{"formula": "monoclinic HfO2", "sg": "P21/c", "case": "Si on Hf's site next to W on Hf's site", "xc": "HSE06 hybrid DFT", "remark": "some electrons of Si_Hf–W_Hf(-3) may be the host's own; some electrons of Si_Hf(-2) may be the host's own", "Eb for (Si_{Hf}–W_{Hf})³⁻ from Si_{Hf}²⁻ + W_{Hf}⁻ (> 0 is attractive) [eV]": -0.47}
{"formula": "monoclinic ZrO₂", "case": "complex formed by a lanthanum dopant on a zirconium site and a nitrogen dopant on an oxygen site", "xc": "PBE0", "Eb for (La_{Zr}–N_{O})³⁺ from La_{Zr}⁻ + N_{O}⁴⁺ (> 0 is attractive) [eV]": 1.09, "Eb for (La_{Zr}–N_{O})⁺ from La_{Zr}⁻ + N_{O}²⁺ (> 0 is attractive) [eV]": 0.81, "Eb for (La_{Zr}–N_{O})⁰ from La_{Zr}⁻ + N_{O}⁺ (> 0 is attractive) [eV]": 0.70, "Eb for (La_{Zr}–N_{O})²⁻ from La_{Zr}⁻ + N_{O}⁻ (> 0 is attractive) [eV]": -0.37}